Calculated properties

cubic HfRu$_{3}$ in Pm$\bar{3}$m
functional: r2SCAN
bulk modulus: 251 GPa

monoclinic AsSc$_{3}$Se$_{6}$ in C2/c
functional: r2SCAN+rVV10
volume: 24.3 Å³/atom

triclinic C$_{3}$Nb$_{3}$Y in P1
functional: r2SCAN
formation energy: -0.61 eV/atom

trigonal mercuric iodide (0001) in P$\bar{3}$m1
functional: r2SCAN+rVV10
remark: perhaps lowered by a distortion
surface energy: 0.11 J/m2

MnRuSi in P-62m
functional: r2SCAN
volume: 13.4 Å³/atom

monoclinic CHf$_{6}$Zr$_{2}$ in C2/m, without spin polarization
functional: r2SCAN
volume: 20.9 Å³/atom

cubic Al$_{2}$LiMn in Fm$\bar{3}$m, double counting: fixed, bands: pbesol, kelvin: 600
functional: PBEsol+DMFT at 600 K with a fixed double counting
magnetic ions' share of the states at the poorer edge of the gap by DMFT, taken as 0 if there is no gap or a wide band sets it: 0.00 %

rhombohedral GeHfO$_{6}$Zn$_{2}$ in R3
functional: r2SCAN
theoretical least direct gap: 3.78 eV

monoclinic F$_{6}$FeMn in C2/c
functional: r2SCAN+U
largest altermagnetic splitting: 0.21 eV
mean altermagnetic splitting: 0.065 eV
lead of the best altermagnetic order over the best other: 1.7 meV per magnetic atom

monoclinic HfS$_{6}$Se$_{6}$Th$_{2}$Zr$_{3}$ in Pm
functional: r2SCAN+rVV10
density: 5.52 g/cm³
energy above competing phases: 102 meV/atom
cohesive energy: 5.75 eV/atom

InNbWN4 in P4/nmm
functional: r2SCAN
density: 7.45 g/cm³
energy above competing phases: 309 meV/atom
cohesive energy: 5.46 eV/atom
states at Fermi level: 0.06 per eV per atom

Ca2WAl in P63/m
functional: r2SCAN
magnetic moment: 0.00 μB/atom

orthorhombic InSnV$_{6}$ (100) in Amm2
functional: r2SCAN
surface energy: 1.84 J/m2

tetragonal Ca$_{7}$LaLi$_{4}$N$_{8}$Ni$_{4}$ in P$\bar{4}$
functional: r2SCAN
theoretical band gap: 0.00 eV

CsMn2SbBr2 in P-42m
functional: r2SCAN
remark: the magnetic order is undecided
largest atomic moment: 4.34 μB
magnetisation: 0.00 T
lead of parallel spins over the best other order: -217 meV per magnetic atom

beta-lead(II) oxide
functional: HSE06, with r2SCAN's spin-orbit correction
theoretical band gap in the cell: 2.84 eV
measured: band gap = 2.8 eV (massicot)